DFT results

HLE17 gives WV3S8 (P-6m2, No. 187) a calculated bandgap of 0.00 eV.

DFT-r2SCAN predicts that HgScAu2Si2 (P-6m2, No. 187) (remark: without LO-TO splitting) has a maximum zone-center phonon frequency (no LO-TO splitting) of 330 1/cm.

DFT (LDA) predicts that Ba2RhVO6 (Fm-3m, No. 225) has a Poisson's ratio (Hill) of 0.286, an isotropic aggregate V_P of 6.805 km s⁻¹, a polycrystalline shear wave velocity of 3.724 km s⁻¹ and a θ_D from elastic constants of 541.4 K.

DFT-HSE06 gives HfNiCu (I4mm, No. 107) (remark: without LO-TO splitting) a maximum zone-center phonon frequency (no LO-TO splitting) of 217 1/cm.

DFT-r2SCAN predicts that zinc telluride (Pmmn, No. 59) has a lowest ω_opt(Γ) (< 0 if imaginary) of 30.31 1/cm, a κ_l,avg (300 K) of 2.723 W/m·K and an average lattice thermal conductivity of the isotopically pure crystal at 300 K of 2.767 W/m·K. Experimentally, ZnTe (F-43m) has a thermal conductivity of 0.18 W/(cm K) (300 K, lattice part).

SCAN+rVV10 predicts that MgCdZn2O4 (Amm2, No. 38) (remark: doubtful: it includes the strain energy of another functional's geometry) has a formation energy from the elements of -1.82 eV/atom.

AK13 gives Al4P3As (Pmm2, No. 25) an effective mass of electrons of 0.40 m_e.

DFT-r2SCAN predicts that TaW3N4 (Amm2, No. 38) has a density of states within about 0.2 eV of the Fermi energy of 0.441 states/eV per atom.

DFT-PBEsol predicts that Ba4SrTe5 (R-3m, No. 166) (+2.4% uniaxial strain along [0001]) has an elastic strain energy of 2.345 meV/atom and a stress along the uniaxial loading direction (positive for tension) of 0.792 GPa.

DFT-r2SCAN gives ErInCu4 (F-43m, No. 216) (on the lattice of ErAuCu4) a calculated bandgap of 0.00 eV.

DFT-PBEsol predicts that Sc2SiGe (Amm2, No. 38) (+3.38% shear strain between [010] and [001]) (remark: without LO-TO splitting) has a maximum zone-center phonon frequency (no LO-TO splitting) of 340 1/cm.

DFT-r2SCAN predicts that GeC2N4 (Pn-3m, No. 224) (on the lattice of SiC2N4) has a lowest ω_opt(Γ) (< 0 if imaginary) of -293.5 1/cm.

DFT-HSE06 predicts that Cs2VI3F (Immm, No. 71) (+3% uniaxial strain along [010], other dimensions held) has a maximum local spin moment of 2.487 μ_B, an elastic strain energy of 3.659 meV/atom and a stress along the uniaxial loading direction (positive for tension) of 0.984 GPa.

PET-OMat-S (machine-learned potential) predicts that BaAg2Si2 (I4/mmm, No. 139) (+2% biaxial strain in the (110) plane, other dimensions held) (remark: without LO-TO splitting) has a maximum zone-center phonon frequency (no LO-TO splitting) of 321 1/cm.

BLYP gives MgScCuSn (F-43m) a lowest ω_opt(Γ) (< 0 if imaginary) of 80.44 1/cm.

DFT-HSE06 predicts that MgCd4SSe4 (Imm2, No. 44) (remark: doubtful: it includes the strain energy of another functional's geometry) has a formation energy from the elements of -0.89 eV/atom.

MACE-MPA-0 (machine-learned potential) predicts that Ba3Au2Zn2As4 (P-3m1, No. 164) has a formation energy from the elements of -0.79 eV/atom.

DFT-PBEsol predicts that Ru5Ag3 (Amm2, No. 38) (on the lattice of Ru5Rh3) has an electron-phonon interaction constant lambda of 0.573 and a conduction-electron mean free path at 300 K of 2.315 nm.

DFT-HSE06 gives NiRh3Al8 (Pm-3m, No. 221) a formation energy from the elements of -0.73 eV/atom.

DFT-r2SCAN gives Cs2PbZn2O4 (C2/m, No. 12) a lowest ω_opt(Γ) (< 0 if imaginary) of -44.15 1/cm, a mean electronic dielectric constant ε_∞ of 4.388 and a n_∞ (orientational average) of 2.095.

DFT-r2SCAN gives RbIrS2 (R-3m, No. 166) a hole eff. mass (directional harmonic avg.) of 0.859 m_e.

TASK gives BaYAgSTeSe (Cmc21, No. 36) a calculated bandgap of 1.98 eV.

HSE12s+SOC gives CdHg4S2Se3 (Imm2) a calculated minimum vertical band gap of 0.330 eV.

DFT-r2SCAN gives Pd4SiGe (Imma) a density of states within about 0.4 eV of the Fermi energy of 0.184 states/eV per atom.